crystal, symmetry, method, shear elastic modulus [GPa], E [GPa]
monoclinic GeSiB5, C2, DFT (r2SCAN), 144, 333
tetragonal Zr4CoNi, I422, DFT (PBEsol), 28, 79
monoclinic TlBiNiMnO6, Pc, DFT (r2SCAN), 75, 197
InAl3N4, P-43m, DFT (r2SCAN), 105, 266
rhombohedral CaTi2Ge2O9, R-3c, DFT (PBEsol), 58, 152
cubic LuB12, Fm-3m, DFT (r2SCAN), 210, 481
orthorhombic BeHfTe, Cmcm, r²SCAN+rVV10, 39, 95
β-BiFeO3, Pnma, r²SCAN+U, 76, 200
rhombohedral BeGaNS, R3m, DFT (r2SCAN), 88, 219
orthorhombic LaOs2B2, Fddd, DFT (r2SCAN), 67, 180
tetragonal PtCu3Be4, I4/mmm, DFT (r2SCAN), 72, 188
rhombohedral Hf2IrAl3, R-3m, DFT (r2SCAN), 107, 263
La7Te8, Cmcm, r²SCAN+rVV10, 17, 45
orthorhombic Cs2CuNbTe4, Pca2_1, DFT (r2SCAN), 6, 16
trigonal Al5BO5, P3, DFT (r2SCAN), 52, 137
NaCaAg2, Fm-3m, DFT (r2SCAN), 13.2, 35.3
Ca7O6S, R-3, DFT (r2SCAN), 69, 168
monoclinic Pd2TiO6, C2/m, DFT (r2SCAN), 54, 146
monoclinic Cu2Ta4O11, C2, r²SCAN+U, 42, 117
Cd3MnO4, Cmmm, r²SCAN+U, 55, 147
LiGa6Si, Cmc21, r²SCAN+rVV10, 39, 96
orthorhombic RaCu2O4, Fmmm, r²SCAN+U, 27, 70
orthorhombic Cs2SiP2, Ibam, DFT (r2SCAN), 9, 22
tetragonal TlBi, P4/mmm, r²SCAN+rVV10, 15, 39
rhombohedral NiMnO2, R-3m, r²SCAN+U, 86, 224
tetragonal Hf2Nb2In, P4/nmm, DFT (PBEsol), 36, 99
MgNb2O4, R3m, r²SCAN+rVV10, 70, 175
tetragonal LuHfPt2SnBi, P-4m2, DFT (r2SCAN), 58, 149
HfZrO3S, P21/c, DFT (r2SCAN), 91, 228
cubic Ta3Zn3C, Fd-3m, DFT (r2SCAN), 127, 312
trigonal MgAl2Ge2, P-3m1, r²SCAN+rVV10, 40, 101
triclinic Hf7SiO16, P1, r²SCAN+rVV10, 76, 201